Calculated properties

According to HSE06 on r2SCAN geometries, an O atom (bonded to 1 In, 1 Ga and 1 Zn; 2.83 Å from the defect) at an O vacancy (charge 0; the missing O was bonded to 2 In, 1 Ga and 1 Zn; nearest metals In at 1.8 Å, In at 1.9 Å, Ga at 2.2 Å, Zn at 2.5 Å and Ga at 3.6 Å) in amorphous multicomponent oxide with In, Ga and Zn cations in a mole ratio of 1:3:2 (remark: such values missed their lab check; a learned potential made the glass) has a ¹⁷O QCC (C_Q) of 4.90 MHz. According to HSE06 on r2SCAN geometries, an O atom (bonded to 4 In; 2.92 Å from the defect) at an O vacancy (charge +2; the missing O was bonded to 2 In and 1 Ga; nearest metals In at 2.4 Å, Ga at 2.5 Å, In at 2.6 Å, Ga at 3.2 Å and In at 3.4 Å) in InGaZnO4 (amorphous, low density, 5.24 g/cm³) (remark: such values missed their lab check; a learned potential made the glass) has a ¹⁷O QCC (C_Q) of -2.83 MHz. According to r2SCAN with semicore states, an O atom (bonded to 1 In and 3 Zn at 1.94 to 2.05 Å) in amorphous multicomponent oxide with In, Ga and Zn cations in a mole ratio of 5:1:6 (undefected host, quenched structure no. 4) (remark: such values missed their lab check; a learned potential made the glass) has a ¹⁷O QCC (C_Q) of -3.50 MHz. At the HSE06 on r2SCAN geometries level, an O atom (bonded to 3 In; 3.19 Å from the defect) at interstitial H (charge -1; as a hydroxyl; nearest metals In at 2.7 Å, In at 2.8 Å, In at 2.9 Å, In at 3.0 Å and In at 3.1 Å) in amorphous-phase In2O3 (remark: such values missed their lab check; a learned potential made the glass; it may ionize in a larger cell; metals trap two of the electrons, and in HSE06 such forms are almost never as stable as charge +1) shows a ¹⁷O QCC (C_Q) of 3.40 MHz. At the LAK on r2SCAN geometries level, an O atom (bonded to 1 In and 2 Zn; 3.48 Å from the defect) at an O vacancy (charge 0; the missing O was bonded to 1 In, 1 Ga and 1 Zn; nearest metals Ga at 1.4 Å, In at 1.8 Å, Zn at 2.5 Å, In at 3.5 Å and In at 3.5 Å) in amorphous multicomponent oxide with In, Ga and Zn cations in a mole ratio of 1:1:4 (remark: such values missed their lab check; a learned potential made the glass) shows a ¹⁷O QCC (C_Q) of 3.55 MHz. According to r2SCAN meta-GGA, an O atom (bonded to 1 In, 1 Ga and 2 Zn at 2.00 to 2.16 Å) in amorphous multicomponent oxide with In, Ga and Zn cations in a mole ratio of 3:1:2 (undefected host, quenched structure no. 1) (remark: such values missed their lab check; a learned potential made the glass) has a ¹⁷O QCC (C_Q) of -2.54 MHz and an EFG asymmetry parameter η of 0.83.